Relaxed structures from a DFT study of the reaction O-H* + BCl3 → O-BCl2* + HCl (first ligand exchange) on hydroxylated monoclinic HfO2(001), with 7.6 bridging OH per nm²

They can include metastable forms, forms that only their symmetry keeps from distorting, and reference structures, such as a clean host or a free molecule. Many lattices were held, and may come from another functional. Learned potentials proposed many of the starting structures, and made any amorphous part.

A slab (1 B, 3 Cl, 16 H, 32 Hf and 72 O atoms), relaxed in r2SCAN+rVV10 with the first 36 atoms held:
124
Lattice="10.179 0 0 0 10.3684 0 0 0 25" pbc="T T F"
H 3.292 1.962 6
H 8.381 1.962 6.001
H 3.289 7.146 6
H 8.379 7.145 6
O 3.831 1.323 6.473
O 8.92 1.324 6.473
O 3.829 6.508 6.472
O 8.919 6.507 6.472
H 0.565 0.193 6.641
H 5.654 0.192 6.641
H 0.564 5.377 6.64
H 5.653 5.374 6.643
O 4.339 3.886 6.775
O 9.429 3.885 6.775
O 4.34 9.07 6.774
O 9.429 9.07 6.774
O 1.188 0.791 7.1
O 6.277 0.791 7.099
O 1.187 5.975 7.099
O 6.276 5.973 7.1
Hf 2.993 4.966 7.691
Hf 8.083 4.966 7.691
Hf 2.994 10.15 7.691
Hf 8.083 10.15 7.691
Hf 5.069 2.406 7.925
Hf 10.158 2.406 7.924
Hf 5.069 7.59 7.924
Hf 10.158 7.59 7.924
O 1.733 3.438 8.218
O 6.823 3.437 8.218
O 1.733 8.621 8.218
O 6.823 8.621 8.218
O 3.591 1.225 9.029
O 8.681 1.225 9.029
O 3.592 6.409 9.028
O 8.681 6.409 9.028
O 4.029 3.885 9.313
O 9.126 3.887 9.307
O 4.036 9.071 9.3
O 9.125 9.072 9.301
O 5.902 1.649 9.829
O 0.81 1.652 9.827
O 0.816 6.828 9.832
O 5.899 6.829 9.83
Hf 2.458 2.776 10.201
Hf 7.556 2.769 10.196
Hf 2.465 7.96 10.197
Hf 7.552 7.956 10.188
Hf 4.7 0.216 10.645
Hf 9.784 0.219 10.648
Hf 4.695 5.399 10.653
Hf 9.796 5.396 10.653
O 6.385 4.255 10.932
O 1.304 9.461 10.919
O 6.392 9.457 10.92
O 1.303 4.258 10.961
O 3.127 1.331 11.595
O 8.215 1.327 11.598
O 3.119 6.51 11.621
O 8.222 6.51 11.588
O 3.62 9.02 11.845
O 8.703 9.024 11.848
O 3.615 3.838 11.893
O 8.712 3.836 11.866
O 0.368 0.915 12.512
O 5.435 0.893 12.531
O 0.365 6.083 12.525
O 5.449 6.073 12.504
Hf 7.135 4.927 12.804
Hf 2.062 4.951 12.846
Hf 7.132 10.123 12.804
Hf 2.079 10.17 12.779
Hf 9.34 7.567 13.227
Hf 4.283 2.397 13.288
Hf 9.372 2.391 13.272
Hf 4.281 7.562 13.259
O 0.869 3.508 13.638
O 5.955 3.482 13.611
O 0.843 8.708 13.552
O 5.954 8.653 13.564
O 7.797 6.438 14.141
O 2.707 1.298 14.178
O 7.788 1.263 14.163
O 2.675 6.475 14.249
O 8.258 3.924 14.422
O 8.255 9.107 14.41
O 3.169 9.177 14.385
O 3.201 3.985 14.49
O 5.013 6.874 15.15
O 10.08 1.747 15.237
O 10.087 6.933 15.197
O 4.975 1.739 15.276
Hf 1.598 8.033 15.386
Hf 1.681 2.739 15.53
Hf 6.759 2.741 15.53
Hf 6.772 7.906 15.504
Hf 3.751 0.185 15.839
Hf 8.807 0.21 15.776
Hf 8.844 5.38 15.763
Hf 3.765 5.436 15.886
O 5.613 9.554 16.18
O 0.466 4.367 16.331
O 5.551 4.368 16.276
O 0.48 9.612 16.275
O 2.298 1.218 16.697
O 7.509 1.32 16.725
O 7.54 6.48 16.685
H 1.109 10.28 16.657
H 6.139 4.914 16.835
H 6.152 10.024 16.842
O 2.291 6.628 16.851
O 2.997 8.819 16.868
O 2.865 3.866 17.017
O 7.968 3.861 16.975
H 1.021 4.817 16.989
O 7.99 9.025 16.961
H 8.465 3.203 17.471
H 8.466 8.405 17.52
H 3.296 3.314 17.677
B 2.91 7.663 17.668
Cl 4.654 6.806 18.125
Cl 4.506 0.526 18.801
H 3.541 10.05 19.026
Cl 2.079 8.025 19.292

A slab (1 B, 3 Cl, 16 H, 32 Hf and 72 O atoms), relaxed in r2SCAN+rVV10 with the first 36 atoms held:
124
Lattice="10.179 0 0 0 10.3684 0 0 0 25" pbc="T T F"
H 3.292 1.962 6
H 8.381 1.962 6.001
H 3.289 7.146 6
H 8.379 7.145 6
O 3.831 1.323 6.473
O 8.92 1.324 6.473
O 3.829 6.508 6.472
O 8.919 6.507 6.472
H 0.565 0.193 6.641
H 5.654 0.192 6.641
H 0.564 5.377 6.64
H 5.653 5.374 6.643
O 4.339 3.886 6.775
O 9.429 3.885 6.775
O 4.34 9.07 6.774
O 9.429 9.07 6.774
O 1.188 0.791 7.1
O 6.277 0.791 7.099
O 1.187 5.975 7.099
O 6.276 5.973 7.1
Hf 2.993 4.966 7.691
Hf 8.083 4.966 7.691
Hf 2.994 10.15 7.691
Hf 8.083 10.15 7.691
Hf 5.069 2.406 7.925
Hf 10.158 2.406 7.924
Hf 5.069 7.59 7.924
Hf 10.158 7.59 7.924
O 1.733 3.438 8.218
O 6.823 3.437 8.218
O 1.733 8.621 8.218
O 6.823 8.621 8.218
O 3.591 1.225 9.029
O 8.681 1.225 9.029
O 3.592 6.409 9.028
O 8.681 6.409 9.028
O 4.033 3.885 9.304
O 9.124 3.886 9.305
O 4.03 9.072 9.319
O 9.128 9.073 9.304
O 0.81 1.65 9.831
O 5.896 1.652 9.839
O 0.81 6.835 9.833
O 5.902 6.834 9.827
Hf 2.464 2.771 10.195
Hf 7.556 2.768 10.195
Hf 2.458 7.96 10.204
Hf 7.551 7.962 10.191
Hf 4.698 5.402 10.643
Hf 9.786 5.398 10.647
Hf 4.694 0.221 10.66
Hf 9.795 0.214 10.653
O 1.3 4.263 10.935
O 6.39 4.261 10.928
O 1.314 9.46 10.943
O 6.393 9.463 10.923
O 3.126 1.335 11.599
O 8.225 1.326 11.599
O 3.128 6.515 11.595
O 8.219 6.516 11.587
O 3.62 3.844 11.861
O 8.709 3.835 11.862
O 3.619 9.034 11.91
O 8.713 9.026 11.852
O 0.367 0.889 12.534
O 5.441 0.895 12.546
O 0.352 6.073 12.522
O 5.443 6.07 12.506
Hf 7.143 4.941 12.8
Hf 2.052 4.952 12.808
Hf 2.067 10.138 12.839
Hf 7.137 10.12 12.811
Hf 9.364 7.583 13.236
Hf 4.29 2.422 13.258
Hf 9.359 2.38 13.263
Hf 4.29 7.56 13.267
O 5.981 8.623 13.544
O 0.856 3.495 13.608
O 5.956 3.51 13.615
O 0.893 8.653 13.577
O 7.812 6.442 14.145
O 2.743 1.291 14.171
O 7.779 1.262 14.167
O 2.69 6.473 14.165
O 8.262 3.927 14.425
O 3.164 3.974 14.424
O 8.271 9.109 14.407
O 3.177 9.141 14.569
O 10.075 1.737 15.229
O 5.014 6.879 15.183
O 10.085 6.936 15.219
O 4.966 1.84 15.278
Hf 1.653 2.766 15.503
Hf 1.638 7.901 15.493
Hf 6.775 7.894 15.491
Hf 6.775 2.781 15.554
Hf 8.806 0.203 15.78
Hf 3.799 0.307 15.824
Hf 3.745 5.402 15.809
Hf 8.846 5.379 15.77
O 5.632 9.605 16.028
O 0.486 4.397 16.314
O 5.572 4.407 16.347
O 0.52 9.605 16.283
H 1.11 0.041 16.408
O 2.233 1.209 16.66
O 7.531 1.345 16.717
O 2.358 6.489 16.691
O 7.516 6.46 16.692
H 1.107 4.993 16.783
H 6.19 5.014 16.807
H 6.11 10.015 16.773
O 2.919 3.788 16.94
O 7.977 9.018 16.942
O 8.017 3.865 16.988
O 2.916 9.089 17.312
H 8.512 3.2 17.474
H 3.341 3.242 17.608
H 8.332 8.444 17.625
H 2.143 9.578 17.65
Cl 5.024 7.64 18.366
Cl 4.658 0.363 18.541
B 3.773 8.963 18.521
Cl 2.747 8.812 20.001

A slab (1 B, 3 Cl, 16 H, 32 Hf and 72 O atoms), relaxed in r2SCAN+rVV10 with the first 36 atoms held:
124
Lattice="10.179 0 0 0 10.3684 0 0 0 25" pbc="T T F"
H 3.292 1.962 6
H 8.381 1.962 6.001
H 3.289 7.146 6
H 8.379 7.145 6
O 3.831 1.323 6.473
O 8.92 1.324 6.473
O 3.829 6.508 6.472
O 8.919 6.507 6.472
H 0.565 0.193 6.641
H 5.654 0.192 6.641
H 0.564 5.377 6.64
H 5.653 5.374 6.643
O 4.339 3.886 6.775
O 9.429 3.885 6.775
O 4.34 9.07 6.774
O 9.429 9.07 6.774
O 1.188 0.791 7.1
O 6.277 0.791 7.099
O 1.187 5.975 7.099
O 6.276 5.973 7.1
Hf 2.993 4.966 7.691
Hf 8.083 4.966 7.691
Hf 2.994 10.15 7.691
Hf 8.083 10.15 7.691
Hf 5.069 2.406 7.925
Hf 10.158 2.406 7.924
Hf 5.069 7.59 7.924
Hf 10.158 7.59 7.924
O 1.733 3.438 8.218
O 6.823 3.437 8.218
O 1.733 8.621 8.218
O 6.823 8.621 8.218
O 3.591 1.225 9.029
O 8.681 1.225 9.029
O 3.592 6.409 9.028
O 8.681 6.409 9.028
O 4.032 3.886 9.307
O 9.124 3.886 9.306
O 4.028 9.066 9.321
O 9.127 9.072 9.303
O 5.905 1.638 9.822
O 0.813 1.65 9.826
O 0.813 6.833 9.832
O 5.906 6.824 9.817
Hf 2.461 2.779 10.196
Hf 7.554 2.768 10.194
Hf 2.455 7.963 10.212
Hf 7.552 7.956 10.184
Hf 4.697 0.218 10.649
Hf 4.693 5.409 10.649
Hf 9.791 5.395 10.649
Hf 9.8 0.216 10.651
O 1.297 4.261 10.95
O 6.378 4.256 10.93
O 6.379 9.435 10.934
O 1.318 9.462 10.947
O 3.129 1.332 11.592
O 8.229 1.325 11.593
O 3.119 6.521 11.619
O 8.222 6.516 11.585
O 8.704 3.842 11.862
O 3.613 3.851 11.867
O 3.618 9.038 11.926
O 8.707 9.025 11.85
O 0.382 0.907 12.516
O 5.46 0.913 12.497
O 0.363 6.087 12.518
O 5.452 6.104 12.497
Hf 7.13 4.931 12.802
Hf 2.06 4.958 12.832
Hf 7.126 10.114 12.804
Hf 2.091 10.175 12.842
Hf 4.294 2.404 13.245
Hf 9.338 7.565 13.22
Hf 9.362 2.38 13.256
Hf 4.274 7.557 13.301
O 0.857 3.514 13.623
O 5.951 3.511 13.609
O 0.867 8.689 13.568
O 5.925 8.687 13.618
O 7.778 1.25 14.149
O 7.807 6.428 14.139
O 2.738 1.324 14.162
O 2.671 6.465 14.235
O 8.26 3.911 14.428
O 3.203 3.974 14.446
O 8.252 9.088 14.403
O 3.161 9.163 14.6
O 5.018 1.73 15.18
O 10.067 1.73 15.187
O 5.033 6.819 15.164
O 10.084 6.926 15.195
Hf 1.555 8.036 15.422
Hf 1.655 2.722 15.487
Hf 6.788 2.736 15.538
Hf 6.779 7.89 15.509
Hf 8.807 0.196 15.766
Hf 3.784 5.367 15.846
Hf 8.843 5.366 15.771
Hf 3.856 0.314 15.951
O 5.557 4.33 16.288
O 0.472 4.354 16.32
O 5.538 9.405 16.279
O 0.476 9.613 16.27
H 1.123 0.016 16.488
O 2.144 1.118 16.613
O 7.578 1.349 16.713
O 7.541 6.47 16.691
O 2.354 6.603 16.764
H 6.129 4.847 16.887
O 2.884 3.776 16.97
O 7.975 3.874 16.993
H 1.007 4.728 17.037
O 7.986 9.017 16.956
H 5.963 9.764 17.08
O 2.834 8.785 17.352
H 8.437 3.206 17.509
H 8.449 8.411 17.541
H 3.364 3.197 17.585
B 2.808 7.379 17.873
H 2.499 9.393 18.032
Cl 4.595 1.066 18.219
Cl 4.55 6.677 18.262
Cl 1.726 7.298 19.349

A slab (1 B, 3 Cl, 16 H, 32 Hf and 72 O atoms), relaxed in r2SCAN+rVV10 with the first 36 atoms held:
124
Lattice="10.179 0 0 0 10.3684 0 0 0 25" pbc="T T F"
H 3.292 1.962 6
H 8.381 1.962 6.001
H 3.289 7.146 6
H 8.379 7.145 6
O 3.831 1.323 6.473
O 8.92 1.324 6.473
O 3.829 6.508 6.472
O 8.919 6.507 6.472
H 0.565 0.193 6.641
H 5.654 0.192 6.641
H 0.564 5.377 6.64
H 5.653 5.374 6.643
O 4.339 3.886 6.775
O 9.429 3.885 6.775
O 4.34 9.07 6.774
O 9.429 9.07 6.774
O 1.188 0.791 7.1
O 6.277 0.791 7.099
O 1.187 5.975 7.099
O 6.276 5.973 7.1
Hf 2.993 4.966 7.691
Hf 8.083 4.966 7.691
Hf 2.994 10.15 7.691
Hf 8.083 10.15 7.691
Hf 5.069 2.406 7.925
Hf 10.158 2.406 7.924
Hf 5.069 7.59 7.924
Hf 10.158 7.59 7.924
O 1.733 3.438 8.218
O 6.823 3.437 8.218
O 1.733 8.621 8.218
O 6.823 8.621 8.218
O 3.591 1.225 9.029
O 8.681 1.225 9.029
O 3.592 6.409 9.028
O 8.681 6.409 9.028
O 4.029 3.883 9.309
O 9.125 3.885 9.305
O 4.033 9.07 9.305
O 9.128 9.072 9.301
O 0.815 1.648 9.826
O 5.901 1.646 9.827
O 0.816 6.829 9.827
O 5.903 6.827 9.823
Hf 2.461 2.776 10.203
Hf 7.555 2.767 10.191
Hf 2.46 7.966 10.199
Hf 7.553 7.956 10.186
Hf 4.697 5.398 10.646
Hf 9.791 5.398 10.648
Hf 4.696 0.217 10.65
Hf 9.794 0.217 10.651
O 6.383 4.253 10.926
O 1.31 9.463 10.938
O 6.386 9.453 10.915
O 1.297 4.253 10.955
O 3.117 1.332 11.629
O 8.221 1.327 11.595
O 3.121 6.513 11.612
O 8.221 6.51 11.586
O 8.705 9.025 11.843
O 3.614 3.836 11.88
O 8.706 3.839 11.864
O 3.618 9.028 11.86
O 0.376 0.924 12.518
O 5.438 0.897 12.516
O 0.376 6.095 12.503
O 5.449 6.078 12.492
Hf 7.122 4.921 12.803
Hf 2.074 4.969 12.819
Hf 7.129 10.115 12.797
Hf 2.086 10.171 12.818
Hf 9.346 7.562 13.223
Hf 4.274 2.378 13.302
Hf 9.349 2.383 13.259
Hf 4.284 7.568 13.26
O 0.839 3.546 13.642
O 5.931 3.487 13.61
O 0.854 8.707 13.551
O 5.956 8.654 13.564
O 7.779 1.253 14.15
O 7.8 6.426 14.133
O 2.686 6.477 14.227
O 2.67 1.299 14.284
O 8.239 3.908 14.424
O 8.256 9.093 14.397
O 3.2 9.178 14.427
O 3.183 3.994 14.456
O 5.032 6.845 15.133
O 4.987 1.69 15.21
O 10.079 1.748 15.207
O 10.094 6.912 15.17
Hf 1.612 8.017 15.382
Hf 6.753 2.727 15.54
Hf 1.629 2.814 15.462
Hf 6.789 7.885 15.493
Hf 8.801 0.202 15.759
Hf 8.838 5.376 15.759
Hf 3.776 5.432 15.875
Hf 3.816 0.175 15.951
O 5.606 9.496 16.179
O 5.536 4.333 16.292
O 0.479 4.396 16.34
O 0.434 9.555 16.253
O 7.559 1.341 16.711
O 7.555 6.483 16.685
H 1.036 10.176 16.72
O 2.092 1.186 16.789
O 2.288 6.581 16.8
H 6.109 4.827 16.909
O 2.928 8.803 16.918
H 6.064 9.885 16.949
O 2.892 3.776 16.964
O 7.966 3.869 16.973
H 1.033 4.889 16.97
O 7.968 9.029 16.952
H 3.498 3.235 17.497
H 8.41 3.219 17.525
H 8.458 8.426 17.52
H 2.347 1.343 17.714
B 2.839 7.619 17.696
Cl 4.608 6.785 18.125
Cl 4.54 1.054 18.221
Cl 1.891 7.793 19.248

A slab (1 B, 3 Cl, 16 H, 32 Hf and 72 O atoms), relaxed in r2SCAN+rVV10 with the first 36 atoms held:
124
Lattice="10.179 0 0 0 10.3684 0 0 0 25" pbc="T T F"
H 3.292 1.962 6
H 8.381 1.962 6.001
H 3.289 7.146 6
H 8.379 7.145 6
O 3.831 1.323 6.473
O 8.92 1.324 6.473
O 3.829 6.508 6.472
O 8.919 6.507 6.472
H 0.565 0.193 6.641
H 5.654 0.192 6.641
H 0.564 5.377 6.64
H 5.653 5.374 6.643
O 4.339 3.886 6.775
O 9.429 3.885 6.775
O 4.34 9.07 6.774
O 9.429 9.07 6.774
O 1.188 0.791 7.1
O 6.277 0.791 7.099
O 1.187 5.975 7.099
O 6.276 5.973 7.1
Hf 2.993 4.966 7.691
Hf 8.083 4.966 7.691
Hf 2.994 10.15 7.691
Hf 8.083 10.15 7.691
Hf 5.069 2.406 7.925
Hf 10.158 2.406 7.924
Hf 5.069 7.59 7.924
Hf 10.158 7.59 7.924
O 1.733 3.438 8.218
O 6.823 3.437 8.218
O 1.733 8.621 8.218
O 6.823 8.621 8.218
O 3.591 1.225 9.029
O 8.681 1.225 9.029
O 3.592 6.409 9.028
O 8.681 6.409 9.028
O 4.033 3.884 9.302
O 9.123 3.886 9.303
O 4.03 9.072 9.312
O 9.128 9.072 9.304
O 0.815 1.645 9.831
O 5.896 1.649 9.834
O 0.811 6.833 9.828
O 5.903 6.832 9.825
Hf 2.465 2.772 10.198
Hf 7.554 2.768 10.191
Hf 2.457 7.964 10.2
Hf 7.554 7.959 10.191
Hf 4.7 5.4 10.642
Hf 9.783 5.401 10.645
Hf 4.693 0.218 10.659
Hf 9.798 0.213 10.656
O 1.296 4.26 10.932
O 6.389 4.26 10.926
O 6.388 9.457 10.922
O 1.309 9.454 10.955
O 3.116 1.331 11.629
O 8.224 1.326 11.596
O 3.126 6.514 11.59
O 8.218 6.513 11.588
O 3.619 3.837 11.856
O 8.704 3.837 11.86
O 3.618 9.032 11.885
O 8.713 9.024 11.853
O 0.369 0.901 12.535
O 5.44 0.894 12.53
O 0.364 6.088 12.505
O 5.442 6.076 12.506
Hf 7.132 4.936 12.801
Hf 2.065 4.97 12.786
Hf 2.074 10.146 12.849
Hf 7.136 10.117 12.804
Hf 9.37 7.576 13.243
Hf 4.279 2.394 13.279
Hf 9.343 2.379 13.252
Hf 4.287 7.576 13.263
O 0.836 3.527 13.607
O 5.935 3.506 13.61
O 5.972 8.643 13.563
O 0.888 8.67 13.593
O 7.807 6.438 14.143
O 7.777 1.258 14.157
O 2.702 6.478 14.16
O 2.691 1.295 14.272
O 8.246 3.919 14.425
O 3.154 3.983 14.401
O 8.267 9.103 14.403
O 3.207 9.16 14.488
O 10.077 1.744 15.211
O 4.985 1.764 15.216
O 5.009 6.886 15.195
O 10.091 6.922 15.205
Hf 1.608 2.827 15.451
Hf 1.661 7.931 15.484
Hf 6.78 7.896 15.493
Hf 6.766 2.757 15.552
Hf 8.811 0.196 15.767
Hf 3.746 5.394 15.795
Hf 8.838 5.384 15.765
Hf 3.83 0.242 15.895
O 5.633 9.57 16.117
O 0.497 4.423 16.312
O 5.558 4.38 16.331
O 0.445 9.522 16.283
O 7.562 1.346 16.709
H 1.124 5.081 16.708
O 2.308 6.418 16.682
O 7.519 6.472 16.695
H 1.048 10.176 16.701
O 2.084 1.193 16.763
H 6.167 4.957 16.836
O 2.947 3.719 16.905
H 6.094 9.982 16.872
O 8.007 3.868 16.979
O 2.966 8.929 17.001
O 7.958 9.026 16.959
H 3.576 3.166 17.397
H 8.467 3.21 17.509
H 8.449 8.413 17.514
H 2.341 1.364 17.685
B 3.162 8.216 18.113
Cl 4.534 1.062 18.216
Cl 4.713 7.37 18.433
Cl 1.969 8.2 19.415

A slab (1 B, 3 Cl, 16 H, 32 Hf and 72 O atoms), relaxed in r2SCAN+rVV10 with the first 36 atoms held:
124
Lattice="10.179 0 0 0 10.3684 0 0 0 25" pbc="T T F"
H 3.292 1.962 6
H 8.381 1.962 6.001
H 3.289 7.146 6
H 8.379 7.145 6
O 3.831 1.323 6.473
O 8.92 1.323 6.473
O 3.829 6.508 6.472
O 8.919 6.507 6.472
H 0.565 0.193 6.641
H 5.654 0.192 6.641
H 0.564 5.377 6.64
H 5.653 5.374 6.643
O 4.339 3.886 6.775
O 9.429 3.885 6.775
O 4.34 9.069 6.774
O 9.429 9.069 6.774
O 1.188 0.791 7.1
O 6.277 0.791 7.099
O 1.187 5.975 7.099
O 6.276 5.973 7.1
Hf 2.993 4.966 7.691
Hf 8.083 4.966 7.691
Hf 2.994 10.15 7.691
Hf 8.083 10.15 7.691
Hf 5.069 2.405 7.925
Hf 10.159 2.406 7.924
Hf 5.069 7.59 7.924
Hf 10.158 7.59 7.924
O 1.733 3.438 8.218
O 6.823 3.437 8.218
O 1.733 8.621 8.218
O 6.823 8.621 8.218
O 3.591 1.225 9.029
O 8.681 1.225 9.029
O 3.591 6.409 9.028
O 8.681 6.409 9.028
O 4.035 3.891 9.308
O 9.123 3.886 9.31
O 4.033 9.069 9.299
O 9.124 9.069 9.301
O 0.816 1.64 9.819
O 5.898 1.654 9.834
O 0.818 6.819 9.823
O 5.895 6.837 9.842
Hf 2.463 2.772 10.192
Hf 7.549 2.779 10.202
Hf 2.466 7.95 10.193
Hf 7.554 7.957 10.193
Hf 4.699 0.21 10.641
Hf 9.78 0.221 10.644
Hf 4.703 5.397 10.666
Hf 9.788 5.4 10.651
O 6.397 4.277 10.94
O 1.286 9.433 10.932
O 6.393 9.451 10.925
O 1.293 4.254 10.95
O 3.131 1.322 11.577
O 8.211 1.328 11.596
O 3.118 6.509 11.631
O 8.217 6.511 11.599
O 3.616 9.011 11.842
O 3.616 3.836 11.859
O 8.713 3.845 11.878
O 8.707 9.022 11.854
O 0.367 0.922 12.492
O 5.438 0.879 12.522
O 0.371 6.102 12.509
O 5.433 6.062 12.557
Hf 2.045 4.946 12.814
Hf 7.162 4.955 12.836
Hf 7.14 10.128 12.803
Hf 2.058 10.15 12.768
Hf 4.315 2.406 13.247
Hf 9.362 2.39 13.272
Hf 4.262 7.573 13.281
Hf 9.346 7.566 13.256
O 0.868 3.498 13.618
O 6.001 3.468 13.578
O 0.827 8.728 13.632
O 5.927 8.669 13.589
O 2.734 1.289 14.124
O 7.782 1.28 14.159
O 7.797 6.473 14.177
O 2.642 6.463 14.275
O 3.208 3.973 14.403
O 3.147 9.146 14.362
O 8.234 9.126 14.401
O 8.288 3.965 14.474
O 10.107 1.667 15.181
O 4.989 1.786 15.24
O 10.101 6.899 15.189
O 4.917 6.967 15.266
Hf 1.689 2.687 15.474
Hf 6.769 2.775 15.532
Hf 6.723 7.947 15.519
Hf 1.607 8.007 15.459
Hf 3.762 0.205 15.731
Hf 8.814 0.191 15.77
Hf 3.729 5.363 15.798
Hf 8.834 5.422 15.89
O 5.563 4.476 16.185
O 0.411 4.178 16.31
O 0.465 9.581 16.327
O 5.604 9.638 16.271
H 6.196 5.17 16.536
H 1.119 10.263 16.641
O 2.322 1.168 16.658
O 7.486 1.292 16.703
O 7.308 6.416 16.659
H 6.224 10.264 16.709
O 2.996 3.717 16.832
O 3 8.906 16.765
O 8.016 8.969 16.929
O 7.92 3.853 17.023
O 2.28 6.401 16.982
H 0.796 4.452 17.155
H 8.414 3.21 17.539
H 8.54 8.388 17.495
H 2.917 8.764 17.727
H 2.884 3.653 17.792
Cl 9.923 6.536 18.19
B 1.755 6.399 18.283
Cl 1.99 4.843 19.31
Cl 2.244 7.811 19.393

A slab (1 B, 3 Cl, 16 H, 32 Hf and 72 O atoms), relaxed in r2SCAN+rVV10 with the first 36 atoms held:
124
Lattice="10.179 0 0 0 10.3684 0 0 0 25" pbc="T T F"
H 3.292 1.962 6
H 8.381 1.962 6.001
H 3.289 7.146 6
H 8.379 7.145 6
O 3.831 1.323 6.473
O 8.92 1.324 6.473
O 3.829 6.508 6.472
O 8.919 6.507 6.472
H 0.565 0.193 6.641
H 5.654 0.192 6.641
H 0.564 5.377 6.64
H 5.653 5.374 6.643
O 4.339 3.886 6.775
O 9.429 3.885 6.775
O 4.34 9.07 6.774
O 9.429 9.07 6.774
O 1.188 0.791 7.1
O 6.277 0.791 7.099
O 1.187 5.975 7.099
O 6.276 5.973 7.1
Hf 2.993 4.966 7.691
Hf 8.083 4.966 7.691
Hf 2.994 10.15 7.691
Hf 8.083 10.15 7.691
Hf 5.069 2.406 7.925
Hf 10.158 2.406 7.924
Hf 5.069 7.59 7.924
Hf 10.158 7.59 7.924
O 1.733 3.438 8.218
O 6.823 3.437 8.218
O 1.733 8.621 8.218
O 6.823 8.621 8.218
O 3.591 1.225 9.029
O 8.681 1.225 9.029
O 3.592 6.409 9.028
O 8.681 6.409 9.028
O 4.031 3.89 9.31
O 9.128 3.889 9.305
O 4.033 9.069 9.299
O 9.124 9.07 9.302
O 0.813 1.645 9.823
O 5.899 1.654 9.835
O 0.817 6.824 9.83
O 5.893 6.839 9.841
Hf 2.459 2.777 10.196
Hf 7.554 2.776 10.195
Hf 2.468 7.952 10.196
Hf 7.554 7.954 10.192
Hf 4.699 0.211 10.642
Hf 9.782 0.218 10.643
Hf 4.695 5.401 10.661
Hf 9.794 5.398 10.656
O 6.396 4.283 10.917
O 1.293 9.437 10.929
O 6.396 9.453 10.922
O 1.301 4.263 10.958
O 3.129 1.326 11.58
O 8.215 1.325 11.591
O 3.113 6.511 11.636
O 8.221 6.511 11.597
O 3.621 9.01 11.845
O 3.615 3.844 11.868
O 8.715 3.837 11.857
O 8.708 9.019 11.86
O 0.37 0.909 12.495
O 5.43 0.873 12.526
O 0.362 6.089 12.539
O 5.432 6.061 12.545
Hf 7.148 4.943 12.803
Hf 2.061 4.956 12.84
Hf 2.064 10.145 12.772
Hf 7.134 10.122 12.803
Hf 4.299 2.409 13.249
Hf 9.374 2.385 13.255
Hf 4.272 7.572 13.289
Hf 9.346 7.573 13.261
O 5.999 3.448 13.542
O 0.879 3.494 13.609
O 0.834 8.714 13.621
O 5.942 8.661 13.59
O 2.719 1.293 14.131
O 7.796 1.266 14.148
O 7.784 6.452 14.162
O 2.663 6.471 14.291
O 8.277 3.938 14.414
O 3.218 3.983 14.442
O 3.158 9.149 14.366
O 8.239 9.116 14.417
O 10.101 1.699 15.192
O 4.993 1.781 15.228
O 10.067 6.941 15.248
O 4.957 6.963 15.263
Hf 1.687 2.72 15.485
Hf 6.776 2.747 15.493
Hf 6.747 7.946 15.541
Hf 1.612 8.012 15.472
Hf 3.76 0.218 15.727
Hf 8.826 0.199 15.77
Hf 8.815 5.391 15.781
Hf 3.76 5.403 15.87
O 5.609 4.437 16.122
O 0.403 4.264 16.278
O 0.477 9.604 16.326
O 5.611 9.638 16.254
H 1.128 10.293 16.633
O 2.329 1.195 16.663
O 7.497 1.301 16.697
H 6.18 5.013 16.675
O 7.471 6.479 16.7
H 6.223 10.254 16.713
O 3.009 8.936 16.776
O 2.95 3.747 16.874
O 2.164 6.462 16.893
O 7.936 3.856 16.976
O 8.01 9.019 16.965
H 0.815 4.588 17.102
H 8.444 3.211 17.477
H 8.493 8.401 17.52
H 2.844 8.886 17.735
H 2.898 3.593 17.824
B 2.347 6.414 18.286
Cl 4.278 6.063 18.456
Cl 1.416 5.009 19.139
Cl 1.912 7.923 19.279
